PBEsol predicts that cotunnite (lead(II) chloride) in Pnma, no. 62 (remark: doubtful: the k-points may have missed a band edge, or a crossing of bands) has a theoretical E_gap of 3.75 eV. Experimentally, PbCl2 (Pnma) has a band gap of 4.88 eV (orthorhombic, 298 K).
WC gives MnFeCoNi5 in Pmm2, no. 25 a theoretical E_gap of 0.00 eV.
PBE gives HfZr4CN4 in R3m, no. 160 (-1.5% equibiaxial strain in (0001)) a theoretical E_gap of 0.00 eV.
SCAN gives Ge2Ga2O5 in P-3m1, no. 164 (1.5 GPa) a theoretical E_gap of 0.76 eV.
PBEsol+D3(BJ) predicts that CdHg2ZnTe4 in Pmm2, no. 25 (+2.4% uniaxial deformation along [001]) has a theoretical E_gap of 0.00 eV.
HSE06 predicts that an ultrathin sheet of GeSnSe4 (remark: doubtful: the step to a band edge, which was taken from another method's bands, may not hold here) has a theoretical E_gap of 0.89 eV.
optB88-vdW gives GeSb2SeTe3 in R3m, no. 160 (-1.5% biaxial strain parallel to (0001), zero out-of-plane strain) (remark: doubtful: the k-points may have missed a band edge, or a crossing of bands) a theoretical E_gap of 0.15 eV.
HSE06@PBE gives W3MoS3Se5 in P3m1, no. 156 (uniaxial ε_[11-20] = -3%, ε⊥ = 0) a theoretical E_gap of 0.81 eV.
r²SCAN+rVV10 gives NbW2MoS8 in Pmm2, no. 25 (-1% equibiaxial strain in (010)) a theoretical E_gap of 0.00 eV.
BLYP gives YScN2 in Fd-3m, no. 227 (remark: doubtful: so small a gap may close between the k-points) a theoretical E_gap of 0.09 eV.
PBEsol+SOC gives an ultrathin sheet of InGaSe3 a theoretical E_gap of 0.28 eV.
HSE06@PBE gives beta-silicon nitride a theoretical E_gap of 5.84 eV. In experiments on Si3N4 (amorphous), the band gap is 5.0 eV (approximate value).
HSE06@PBE predicts that SnGe4SiN8 in C2/m, no. 12 (+1.2% equibiaxial strain in (010)) has a theoretical E_gap of 2.07 eV.
HSE03 gives HgMgSeTe in R3m, no. 160 a theoretical E_gap of 0.51 eV.
PBEsol predicts that TaRuIrCo in Pmmm, no. 47 has a theoretical E_gap of 0.00 eV.
HSE06@PBE gives ZnCdBi4Se8 in C2 a theoretical E_gap of 0.77 eV.
GW (G0W0 from PBE) gives Hf3TiO8 in P-4m2, no. 115 a theoretical E_gap of 4.04 eV.
HSE06@PBE gives lithium selenate in Cmcm, no. 63 (cell parameters taken from Li2SO4) a theoretical E_gap of 5.79 eV.
PBE+D3(BJ) predicts that Al4Se3S in P3m1 has a theoretical E_gap of 1.20 eV.
PBE+D3(BJ) gives In4Se3S in P3m1, no. 156 a theoretical E_gap of 0.41 eV.
HSE06@PBE gives MgZn2S2Se in P3m1, no. 156 a theoretical E_gap of 2.63 eV.
PBE gives TlGaBi2 in P3m1, no. 156 a theoretical E_gap of 0.00 eV.
HSE06@PBE gives CdSSe4 in Pmn21, no. 31 (-1.6% uniaxial deformation along [100]) a theoretical E_gap of 1.30 eV.
r2SCAN gives Cd4HfSnO8 in P2/m, no. 10 (2.5 GPa) a theoretical E_gap of 1.58 eV.
r2SCAN gives tin carbide in P63mc, no. 186 (+2% equibiaxial strain in (0001)) a theoretical E_gap of 0.83 eV.
LDA predicts that CdHg2Te3 in Imm2, no. 44 has a theoretical E_gap of 0.00 eV.
PBE predicts that Ni3AuIn2 in I4mm, no. 107 has a theoretical E_gap of 0.00 eV.
r2SCAN gives VB2 in P6/mmm (on the lattice of TaB2) a theoretical E_gap of 0.00 eV. Measurements on unstrained VB2 (P6/mmm) find a band gap of 0 eV (a metal, no gap).
GW (G0W0 from PBE) predicts that InScN2 in P3m1, no. 156 (+2% equibiaxial strain in (0001)) has a theoretical E_gap of 1.92 eV.
HSE06@PBE gives an ultrathin sheet of Sn3Se4S2 (uniaxially strained in-plane by -1%, normal to a shortest lattice vector) a theoretical E_gap of 1.67 eV.
PBEsol+D3(BJ) gives Ga6AlN2As5 in Cm a theoretical E_gap of 0.00 eV.
PBE predicts that Ge3SiO8 in C2, no. 5 has a theoretical E_gap of 3.61 eV.